{"formula": "gaseous CoCp(PF3)⁻", "case": "doublet, anion of: (cyclopentadienyl)(trifluorophosphine)cobalt", "xc": "ωB97X-D3(BJ)", "Hirshfeld charge on the Co atom [e]": -0.12, "Hirshfeld charge on the cyclopentadienyl ligand [e]": -0.44, "Hirshfeld charge on the trifluorophosphine ligand [e]": -0.44, "Hirshfeld spin population on the Co atom": 1.18, "Hirshfeld spin population on the cyclopentadienyl ligand": 0.03, "Hirshfeld spin population on the trifluorophosphine ligand": -0.21}
{"formula": "clean W(110) surface", "case": "Cl atom (in ClSi; bonded to Si) of reacted SiCl2 (split into ClSi (on W) and Cl (on W)), surface concentration Γ = 0.88 nm⁻²", "xc": "r²SCAN on r²SCAN+rVV10 geometries", "remark": "other products may be lower", "Bader charge of Cl (ground state) [e]": -0.75, "Bader charge of Cl (with the core hole, counting its charge) [e]": -0.08, "adsorbate's gain of Bader electrons with the core hole (which overstates the charge transfer)": 0.83}
{"formula": "transition state of the gas-phase protolysis Rh(EtCp)(cod) + CH3OH → Rh(CH3O)(cod) + EtCpH", "case": "singlet path; EtCpH: 1-ethylcyclopentadiene, cod: 1,5-cyclooctadiene", "xc": "ωB97X-D3(BJ)", "H-C distance (forming bond) [Å]": 1.25, "H-C Mayer bond order (forming bond)": 0.63}
{"formula": "diffusion of Y along the Σ11 (113)[1-10] symmetric tilt GB in fcc Rh", "xc": "RPBE", "remark": "the same calculation in r2SCAN missed its lab check", "migration barrier of the pair of substitutional Y and a vacancy on Rh sites (along [1-10]) [eV]": 2.43, "migration barrier of the pair of substitutional Y and a vacancy on Rh sites (along [33-2]) [eV]": 2.89}
{"formula": "amorphous Ga-Zn oxide (Ga:Zn = 1:1)", "case": "O atom (bonded to 2 Ga and 2 Zn; 3.96 Å from the defect) at interstitial H (charge -1; as a hydroxyl; nearest metals Zn at 2.2 Å, Zn at 2.3 Å, Zn at 2.4 Å, Zn at 2.5 Å and Zn at 2.8 Å)", "xc": "HSE06 on r²SCAN geometries", "remark": "such values missed their lab check; a learned potential made the glass; metals trap two of the electrons; includes a lasting rearrangement of the glass", "quadrupole coupling C_Q of ¹⁷O [MHz]": -1.85}
{"formula": "gaseous SnMe3(OCH2CF3)", "case": "name: trimethyl(2,2,2-trifluoroethoxo)tin", "xc": "binary-encounter-Bethe (BEB) theory on G0W0 levels//ωB97X-D3(BJ)", "remark": "not checked against measurements", "total electron-impact ionization cross section at 70 eV [Å²]": 21.8, "total electron-impact ionization cross section at 100 eV [Å²]": 21.9, "total electron-impact ionization cross section at 200 eV [Å²]": 18.2, "total electron-impact ionization cross section at 500 eV [Å²]": 11.1, "total electron-impact ionization cross section at 1000 eV [Å²]": 6.81}
{"formula": "antipolar Pbca phase of ZrO2 with Ga substituted on 12.5% of the cation sites and 3.12% of the O sites vacant for charge compensation", "case": "coherent with the (111) plane of the polar phase at -2% biaxial strain, in its own most stable orientation, one SQS supercell (Zr28Ga4O62)", "xc": "PBEsol", "remark": "not checked against measurements", "shortest edge of the pseudocubic cell [Å]": 4.990, "middle edge of the pseudocubic cell [Å]": 5.039, "longest edge of the pseudocubic cell [Å]": 5.190}
{"formula": "amorphous In-Ga-Zn oxide (In:Ga:Zn = 3:2:1)", "case": "mean spectrum of 8 random O atoms, defect-free, quenched sample 4, 1 eV broadening, energy scale calibrated to ZnO's measured peak", "xc": "r²SCAN with a full core hole", "remark": "such values missed their lab check; a learned potential made the glass", "onset of the O K-edge absorption (where the cross-section reaches 0.25 Mb) [eV]": 532.00, "centroid of the O K-edge absorption (over 528 to 548 eV) [eV]": 538.52, "peak energy of the O K-edge absorption (the only peak) [eV]": 534.3}
{"formula": "(2×2) phase of fcc-site O on Ir(111) at 1/4 ML coverage", "case": "C atom (bonded to 2 H and 2 C) of intact adsorbed CpH, surface concentration Γ = 0.98 nm⁻²", "xc": "RPBE ΔSCF on r²SCAN+rVV10 geometries", "remark": "its lab check passed, but had no case like this; a bond of the surface opens", "core-level C 1s binding energy (from the Fermi level, calibrated to one measured line) [eV]": 284.21}
{"formula": "β-Ga2O3", "sg": "C2/m", "case": "Fe on Ga's site next to Sn on Ga's site, charge +1, spin 5/2, on the Ga site with 6 O at a mean 2.00 Å and the Ga site with 6 O at a mean 2.00 Å, about C1 symmetry, nucleus: Fe with 6 O at 1.93 to 2.18 Å, part of the defect and with the most spin", "xc": "DD-PBE0 on HSE06 geometries", "remark": "transition-metal guests' couplings missed their lab check; the orbital term is left out, and may be large", "isotropic ⁵⁷Fe hyperfine coupling a [MHz]": -21.0, "axial ⁵⁷Fe hyperfine coupling b (A∥ = a + 2b) [MHz]": 0.10}
{"formula": "4H-SiC", "case": "Ge replacing Si next to a vacant C site, at the h site of Si and the k site of C, spin moment 1 μB in charge state -1 and 0 μB in charge state -2", "xc": "HISS", "remark": "such values missed their lab check", "relaxation energy (charge -1, from the geometry of charge -2) [eV]": 0.70, "Huang Rhys factor (charge -1, from the geometry of charge -2)": 25, "effective phonon energy (charge -1, along the -1/-2 configuration coordinate) [meV]": 26, "relaxation energy (charge -2, from the geometry of charge -1) [eV]": 0.80, "Huang Rhys factor (charge -2, from the geometry of charge -1)": 21, "effective phonon energy (charge -2, along the -1/-2 configuration coordinate) [meV]": 35}
{"formula": "Cl elimination from SiCl3OC(CH3)(CHC(CH3)(O))* on Ni/Si-terminated NiSi(010), lattice axes ordered b < a < c, yielding SiCl2OC(CH3)(CHC(CH3)(O))* + Cl*", "xc": "RPBE//rev-vdW-DF2", "remark": "a lower, chelated state may have been missed; may include a sideways shift of the top layer, which this method favours", "activation barrier from the adsorbed reactant [eV]": 0.65}